Computed values

Ag2GaAl4 (R-3m) | SevenNet-0 (machine-learned potential) | formation energy per atom 0.0 eV/atom
Rb8K4AsP3 (Imm2) | r2SCAN meta-GGA | formation energy per atom -0.3 eV/atom
LuCu2Si2 (I4/mmm) | rev-vdW-DF2 (remark: doubtful: it includes the strain energy of another functional's geometry) | formation energy per atom -0.5 eV/atom
Ti3VMoC5 (Cm) | rMS-RPBEl | formation energy per atom -0.7 eV/atom
MgCN2 (R-3m) | r2SCAN meta-GGA | formation energy per atom -0.8 eV/atom [observed: formation enthalpy -252.3 kJ/mol]
Mg2SiSe4 (Fd-3m) | HSE06 hybrid DFT | formation energy per atom -0.9 eV/atom
Zn2STe (I-42d) | SG4 | formation energy per atom -0.5 eV/atom
Ba4Sr4SiGe3 (P-43m) | PET-MAD-S 1.6 (machine-learned potential) | formation energy per atom -0.6 eV/atom
ScAgZn2 (F-43m) | HSE06 hybrid DFT (remark: doubtful: it includes the strain energy of another functional's geometry) | formation energy per atom -0.3 eV/atom
SrCa2Ir (Cmcm) | r²SCAN+SOC (remark: doubtful: it includes the strain energy of another functional's geometry) | formation energy per atom -0.2 eV/atom
Zr2SiGeO8 (I-4m2) | DFT-LDA | formation energy per atom -3.2 eV/atom
VFe2Pd4Pt2 (C2/m) | MACE-MPA-0 (machine-learned potential) | formation energy per atom -0.2 eV/atom
LaInAl (P-6m2) | AM05 (remark: doubtful: it includes the strain energy of another functional's geometry) | formation energy per atom -0.5 eV/atom
Hf2Nb2TiC5 (R-3m) | r2SCAN meta-GGA | formation energy per atom -1.0 eV/atom
ErAgTe2 (P-421m) | DFT (PBEsol) | formation energy per atom -0.9 eV/atom
PbIn2O4 (Fd-3m) | HSE06 hybrid DFT | formation energy per atom -1.5 eV/atom